First-principles data

The reaction O-H* + Ru(EtCp)2 → O-Ru(EtCp)* + EtCpH (Ru(EtCp)2 = bis(ethylcyclopentadienyl)ruthenium) at a full inhibitor layer of benzotriazole (bound by benzotriazole + OH* → C6H4N3* + H2O; 2.1 per nm²), less one molecule per cell, on a-SiO2 with a surface OH coverage of 4.1 per nm² (1.45 nm² periodic slab, gas held at 10 Pa) was studied in transition-state theory on rev-vdW-DF2//r2SCAN+rVV10 (remark: not checked against measurements; one patch of a glass that a learned potential made; the product can fall back, so it assumes a further step that takes 1 s; the reference layer relaxed to a lower form; the slab has a lower form; with estimated vibrations), where its log10 of the net rate per site in s⁻¹, ignoring competing reactions (150 °C) equals -16.0, its log10 of the net rate per site in s⁻¹, ignoring competing reactions (250 °C) equals -13.2 and its log10 of the net rate per site in s⁻¹, ignoring competing reactions (350 °C) equals -10.8.